When Ba4SrAu2S7O (space group Cm) is calculated with r2SCAN meta-GGA, the electron effective mass is 0.39 m_e.

We ran DFT (PBEsol) on AuScO2 (space group P63/mmc) ((0001)-plane biaxial strain: +1%, cell clamped out of plane) and found that its electron effective mass is 0.63 m_e.